α-cristobalite SiO₂(101) with single silanols (one OH per surface Si) at 4.9 per nm², reaction O-BEt2* + O3 → O-BEt(OOOEt)* (oxidant's insertion; following O-H* + BEt3 → O-BEt2* + C2H6; the grafted B is bonded to one O of the surface), 1.63 nm² surface cell | r2SCAN+rVV10 (remark: a state may be no true minimum; an electron probably moves on adsorption; the surface has already gained unpaired spins) | change in the pre-reaction adsorption energy on including ZPE -0.01 eV
amorphous Si2N2O with 1.7 NH2, 3.4 OH and 3.4 NH per nm², etch step (*N)(*O)2Si(NH2) + HCl(g) → (*N)(*O)2SiCl + NH3(g) (HCl replacing NH2), at the Si that starts bonded to O at 1.63, O at 1.64, N at 1.71 and N at 1.72 Å, whose 1.71 Å bond breaks, 1.18 nm² cell | r2SCAN+rVV10 (remark: a proton is already shared or passed in the adsorbed state; one patch of a glass that a learned potential made; one site of one small amorphous model; the surface is metastable, as it has a lower form) | ZPE(adsorbed reactant state) − ZPE(separated reactants) 0.18 eV
Si(100)-(2×1), with one Cl on each dimer atom, etch step (*Si)2(*SiCl)SiCl + Cl(g) → (*Si)(*SiCl)SiCl2 + *Si• (Cl• breaking the Si-Si back bond; biaxially strained by +2%), 1.23 nm² cell | r2SCAN+rVV10 (remark: without the halogen atom's spin-orbit coupling) | ZPE contribution to the adsorption energy of the unreacted adsorbed state 0.01 eV | ZPVE correction to ΔE_rxn (product relative to separated reactants) 0.03 eV
bare rutile-phase TiO₂(110) slab, ligand transfer O* + PCl3 → O-PCl2* + Cl*, which hands Cl to a top Ti atom (originally bonded to 5 O), 1.15 nm² surface cell | r2SCAN+rVV10 (remark: its electronic state is in doubt; sensitive to the slab's thickness; the surface has already gained unpaired spins) | ZPE contribution to the adsorption energy of the unreacted adsorbed state 0.08 eV
(111) surface of germanium with one H atop every top-layer Ge atom, etch step (*Ge)SiCl3 + Cl(g) → *Ge• + SiCl4(g) (Cl• breaking the last Si-Ge back bond, from the Si side), 1.25 nm² surface cell | r2SCAN+rVV10 (remark: the gas has taken charge in one state, which semilocal DFT tends to put too low; without the halogen atom's spin-orbit coupling) | ZPE contribution to the adsorption energy of the unreacted adsorbed state 0.01 eV
β-Si3N4(0001) with 6.0 NH2 and 6.0 NH per nm², etch step (*N)2(*NH)Si(NH2) + HBr(g) → (*N)2(*NH)SiBr + NH3(g) (HBr replacing NH2), 1.50 nm² cell | r2SCAN+rVV10 (remark: a proton is already shared or passed in the adsorbed state) | ZPE contribution to the adsorption energy of the unreacted adsorbed state 0.17 eV
amorphous GaF3, ligand transfer F* + TiCl4 → Cl* + TiFCl3, which hands Cl to a top Ga atom (originally bonded to 5 F), 1.39 nm² cell | r2SCAN+rVV10 (remark: a ligand has nearly transferred in the adsorbed state; one site of one small amorphous model) | ZPE contribution to the adsorption energy of the unreacted adsorbed state 0.04 eV
bare Cu2O(111), reaction ZnEt2 → ZnEt* + Et* (dissociative adsorption), 1.24 nm² supercell | r2SCAN+rVV10 (remark: includes a rearrangement of the surface; the reference surface relaxed to a lower form) | vibrational zero-point contribution to the adsorption energy ΔE_ads in the pre-reaction complex -0.04 eV
(011̄2) facet of InF₃, ligand transfer F* + BCl3 → Cl* + BFCl2, which hands Cl to a top In atom (originally bonded to 6 F; already with 2 Cl in place of as many F), 1.17 nm² surface cell | r2SCAN+rVV10 | ZPE contribution to the adsorption energy of the unreacted adsorbed state 0.01 eV
hydroxylated MgO(111) with 13.1 bridging OH per nm², reaction O-Mg(C5H5)* + O3 → O-Mg(C5H5O3)* (oxidant's insertion; following O-H* + MgCp2 → O-Mg(C5H5)* + CpH; the grafted Mg is bonded to one O and two OH of the surface), 0.91 nm² surface cell | r2SCAN+rVV10 (remark: an electron probably moves on adsorption; its electronic state is in doubt; the surface has already gained unpaired spins) | change in the pre-reaction adsorption energy on including ZPE 0.00 eV